Computed values

With RPBE//rev-vdW-DF2, we obtain for Cp-covered Pt(111) (in-plane cell area 1.69 nm²) (remark: not checked against measurements; lies above a mixture of thinner and denser layers in rev-vdW-DF2) a mean energy of formation per adsorbate from CH₄(g) and H₂(g) at 3.5 per nm² of 7.17 eV. With r²SCAN, we obtain for a fluorine interstitial complexed with boron replacing silicon in low quartz (silicon(IV) oxide) (charge -1, C1 symmetry, local vibrational mode: the highest of 4, mainly a stretch of O-B) (remark: its lab check passed, but had no case like this) an isotopic shift Δν in the harmonic approximation (¹⁰B relative to ¹¹B at the B atom of the defect) of 36.3 cm⁻¹ and a Δω_harm (¹⁶O → ¹⁸O at an O site 1.36 Å from the defect B) of -24.4 cm⁻¹. Calculations on the gas-phase dissociative ionization e⁻ + SiMeF3 → SiF3 + CH3⁺ + 2 e⁻ with ωB97M-V//ωB97X-D3(BJ) (remark: not checked against measurements) yield an E_th (thermochemical, 0 K) of 14.17 eV. Calculations on a regular Al-O bond near the interface of Al2O3 on Al0.25Ga0.75N(0001) (1.6 Å into the amorphous Al2O3 from interface 1, the Ga face, (0001), of Al0.25Ga0.75N against Al2O3, total charge 0, reaction: among the atoms of Al-O + H2O, a step that breaks Ga-O, O-Al, O-Al, Al-O and O-H and forms Ga-O, Al-O, O-H, O-Al, Al-O, Al-O and Al-O) with RPBE + transition-state theory with a kT/h prefactor (remark: one path at one site in one model; a more direct path may be much lower; more than one step, with one saddle converged; not checked against measurements) yield a log10 of the zero-point-energy-corrected forward reaction frequency in Hz (s⁻¹) at 125 °C of 5.2, a log10 of the zero-point-energy-corrected forward reaction frequency in Hz (s⁻¹) at 400 °C of 8.6, a log10(k_reverse [s⁻¹]) at 125 °C, incl. ZPE of -3.7 and a log10(k_reverse [s⁻¹]) at 400 °C, incl. ZPE of 3.3. With transition-state theory with Eckart tunneling on PW6B95-D3(BJ)//ωB97X-D3(BJ), we obtain for the gas-phase ligand-exchange reaction SiBr₄ + SiH₂Cl₂ → SiBr₃Cl + SiH₂BrCl (remark: not checked against measurements) a base-10 logarithm of the limiting high-pressure rate constant k_∞ in cm³ molecule⁻¹ s⁻¹ at 100 °C of -38.7, a base-10 logarithm of the limiting high-pressure rate constant k_∞ in cm³ molecule⁻¹ s⁻¹ at 200 °C of -33.5, a base-10 logarithm of the limiting high-pressure rate constant k_∞ in cm³ molecule⁻¹ s⁻¹ at 300 °C of -30.1 and a base-10 logarithm of the limiting high-pressure rate constant k_∞ in cm³ molecule⁻¹ s⁻¹ at 400 °C of -27.7. Calculations on a suspended (010)-oriented film, 1.17 nm in thickness, of nickel monosilicide (NiSi) (space group Pnma, #62) (number of atomic layers N = 7) with PBEsol on rescaled r²SCAN geometries yield a Fermi-level DOS per atom of 0.331 states/(eV atom). With harmonic transition-state theory on RPBE//rev-vdW-DF2, we obtain for the reaction Al(CH3CH(CH2)CH3)2(Me-amd)* → Al(CH3CH(CH2)CH3)2* + Me-amd* on Al/Rh-terminated RhAl(110) (Me-amd: N,N'-dimethylacetamidinate) (remark: the reactant is unbound in this method, so this means little) a base-10 logarithm of the forward reaction rate constant in s⁻¹ at 200 °C of 13.0, a base-10 logarithm of the forward reaction rate constant in s⁻¹ at 300 °C of 13.1 and a base-10 logarithm of the forward reaction rate constant in s⁻¹ at 400 °C of 13.1. Calculations on SiIN(C(CH₃)(NCH₃))(CH₃) on Si-terminated NiSi₂(111) with optB88-vdW//rev-vdW-DF2 (remark: the same calculation in rev-vdW-DF2 missed its lab check) yield a formation energy w.r.t. CH₄(g), NH₃(g), SiH₄(g), HI(g) and H₂(g) of 1.81 eV. With PBEsol, we obtain for orthorhombic Pca2_1 Hf₀.₅Zr₀.₅O₂ with La and Ti on 12.5% and 6.25% of the cation sites and compensating V_O on 3.12% of the O sites (zero external stress, one special quasi-random Hf₁₃Zr₁₃La₄Ti₂O₆₂ cell, domain-wall-free switching with interchange of the spacer and polar layers) (remark: the same calculation in r2SCAN+rVV10 missed its lab check; real films switch at far lower fields) an ideal coercive field from the steepest point of the switching energy profile, forward of 10.9 MV/cm and a homogeneous-switching coercive field from the path's steepest slope, backward of 1.9 MV/cm. With TASK, we obtain for N-vacancy defect near the interface between Si₃N₄ and Si(111) (at a depth of 2.2 Å in amorphous Si₃N₄ from interface 2, 3-fold coordinated by Si) (remark: one site in one model; the same calculation in HSE06 missed its lab check) a U_eff = E(q+1) + E(q−1) − 2E(q) at q = 0 of -1.35 eV. Calculations on iridium replacing indium in bixbyite diindium trioxide (Wyckoff 8a site, 6-fold coordinated by O, mean neighbour distance 2.18 Å) with DD-RSH-CAM (remark: spin-orbit coupling matters here, and is left out; less sure for a partly filled d or f shell; the carriers may be the host's own; a charge may not be stable; the host's gap may be too wide) yield an E(4+/2+) - E_VBM of 0.90 eV and an E_CBM - E(4+/2+) of 2.78 eV. Calculations on O-site F in amorphous Ga-Zn mixed oxide ([Ga]:[Zn] = 1:1) (charge -1, as a fluoride ion, with two electrons trapped near it, with F bonded to Ga at 2.04 Å, Zn at 2.07 Å) with r²SCAN (remark: a learned potential made the glass; in a larger cell the conduction band may take its electrons) yield a highest harmonic wavenumber of the defect with the host atoms frozen of 334 cm⁻¹ and a net atomic charge of that F from Bader analysis of -0.82 e. With PBEsol ΔSCF on r²SCAN+rVV10 geometries, we obtain for an O atom (bonded to C; one of 3 alike) of intact adsorbed Mo(CO)6 on bare Mo(110) (coverage 0.89 per nm²) (remark: not checked against measurements; partly dissociated, with a bond stretched by over 18%; a charge-transfer final state, so the main line may lie higher) a chemical shift ΔE_b of the O 1s photoelectron line against C-bonded O in Mo hexacarbonyl vapour, on adding the substrate's work function before adsorption of -2.42 eV. With RPBE, we obtain for the silver–vacancy pair moving on the ruthenium sublattice in hexagonal close-packed elemental ruthenium (path: the lowest for long-range travel) (remark: a rival form or path lies close; the same calculation in PBEsol missed its lab check) a volume of migration, defined as +∂E_m/∂p of 2.8 Å3, a rate of change of the diffusion barrier with equibiaxial tensile strain in the (001) plane of -97 meV/%, a lower limit over orientations of the slope of hopping barrier versus tensile strain, uniaxial loading along [100] of -66 meV/% and a (∂E_m/∂ε)_max over orientations, uniaxial stress along [100], tension positive of 6 meV/%. Calculations on hafnium replacing aluminum complexed with carbon replacing aluminum in alpha-aluminum(III) oxide (space group R-3c, #167) (charge +2, C3 symmetry, local vibrational mode: the 2nd highest of 2, mostly of atoms other than the defect's C) with HSE06 at r²SCAN's lattice (remark: its lab check passed, but had no case like this) yield a harmonic wavenumber of 1079 cm⁻¹. With r²SCAN, we obtain for Al on In's site with added H near the interface of amorphous Al2O3 on amorphous In3GaZn2O8 (2.3 Å into the amorphous In3GaZn2O8 from interface 1) (remark: one site in one model; this method missed its lab check) an O-H bond distance, charge state +1 of 0.988 Å, a harmonic O-H stretch wavenumber, charge state +1 of 3275 cm⁻¹, an anharmonic O–H stretch-mode frequency at charge state +1 of 2958 cm⁻¹, a harmonic O–²H stretching frequency, charge state +1 of 2384 cm⁻¹ and an anharmonically corrected O-D stretch wavenumber for charge state +1 of 2218 cm⁻¹. Calculations on the reaction H* + H* → H2(g) (recombinative desorption) at neighbouring atoms of two dimers in one row (Si-H and Si-H) on H/Si(001)-(2×1) with one Sb atom at the nearest like surface site not directly bonded to the active site (bare Sb (no H), cell area 2.36 nm²) with r²SCAN+rVV10 (remark: not checked against measurements) yield an E_rxn to fully separated products of 2.31 eV, a reaction energy with products still adsorbed of 2.27 eV and a ΔE_des of the gaseous product of 0.04 eV. With r²SCAN+rVV10, we obtain for a rearranged hydroxyl-terminated (OH) hexagonal La₂O₃(0001) slab after HCl adsorption at 0.8 molecules nm⁻² (surface area of 1.20 nm² per cell) (remark: from a provisional projection) a mean H-O ICOHP for added H bonded to 1 O of -9.24 eV and an avg. H-O bond order from ICOBI, added H on 1 O of 0.79. Calculations on the gas-phase reaction HfCl3(NEtMe) → HfCl3 + NEtMe with PBE0-D3(BJ) (remark: not checked against measurements) yield a bond dissociation enthalpy at 298 K of 389.4 kJ/mol and a molar reaction entropy Δ_rS_m at 298 K and 1 bar of 182 J/(mol K). With transition-state theory on rev-vdW-DF2, we obtain for an isolated Au adatom on clean Ta-terminated θ-TaN(0001) (remark: the same calculation in r2SCAN+rVV10 missed its lab check on barriers) a single-path hopping rate in the most favourable direction at 25 °C of 1.9e+07 s⁻¹, a single-path hopping rate in the most favourable direction at 100 °C of 1.8e+08 s⁻¹, a single-path hopping rate in the most favourable direction at 250 °C of 2.4e+09 s⁻¹ and a single-path hopping rate in the most favourable direction at 400 °C of 9.9e+09 s⁻¹. With LAK on r²SCAN geometries, we obtain for a Ga atom (bonded to 5 O at 1.86 to 2.11 Å) in amorphous InGaZnO₄ cooled from the melt at 270 K/ps (pristine structure from quench run 5) (remark: such values missed their lab check; a learned potential made the glass) a C_Q(⁷¹Ga) of 24.7 MHz. With r²SCAN, we obtain for N_i at the fcc Cu asymmetric Σ75 (3 -4 0)/(2 -11 10) GB (52.2° misorientation) (site 1 of 90, sorted from most to least stable with an ML potential, 1.04 solute atoms nm⁻²) a d_min(N-Cu) of 2.01 Å, a Q_Bader of solute N of -1.22 e and a volume of the Voronoi polyhedron around the N solute of 8.0 Å3. Calculations on a free-standing wurtzite (P6_3mc) ZnO(0001) slab with 3 cation layers (2×2 cell, with 1 × (O²⁻ added on the positive face and O²⁻ taken off on the negative face) per 36 Å² cell) with r²SCAN on r²SCAN+rVV10 geometries (remark: not checked against measurements) yield a specific surface energy (mean of both faces) of 1.58 J m⁻², an excess energy over wurtzite bulk (P63mc) of 594.1 meV per cation and a vacuum level difference between the polar faces (positive minus negative) of -0.15 eV. With PBEsol ΔSCF on r²SCAN+rVV10 geometries, we obtain for a Cl atom (in Cl2HHfO; bonded to Hf, and to Hf of the surface) of the adsorbed product of the step O-HfCl3* + H2O → O-HfCl2(OH)* + HCl (earlier: HfCl4 binds at O-H and loses Cl as HCl) on monoclinic HfO₂(-111) hydroxylated to 2.3 bridged and 2.3 terminal OH groups/nm² (adsorbed at an areal density of 0.76/nm²) (remark: its lab check passed, but had no case like this; the product may have lower forms) a binding energy E_b of the chlorine 2p3/2 level with respect to the vacuum level of the surface without adsorbates (calibrated to one measured line) of 203.69 eV.